According to PBEsol on HSE06 geometries, C on Si's site next to Mg on Si's site in 4H-SiC (space group P63mc) (4H polytype, charge -1, spin 1/2, on the quasi-cubic site of Si and the quasi-cubic site of Si, about C1 symmetry, nucleus: C with 3 Si at 1.82 to 1.83 Å and 1 Mg at 2.08 Å, 3.42 Å from the atom with the most spin) (remark: rough, as it's sensitive to the k-mesh) has a ¹³C isotropic hyperfine parameter a_iso of 2.57 MHz and a b(¹³C) (where A∥ = a + 2b) of 3.04 MHz.
At the r²SCAN on HSE06 geometries level, Au_C in diamond (C) (charge 0, spin 3/2, about Td symmetry, nucleus: C with 4 C at 1.52 to 1.54 Å, 5.07 Å from the atom with the most spin, mean of 12 alike) (remark: in a test radical the isotropic part was over 25% off the all-electron value) shows a ¹³C isotropic hyperfine parameter a_iso of 2.35 MHz and a b(¹³C) (where A∥ = a + 2b) of 0.47 MHz.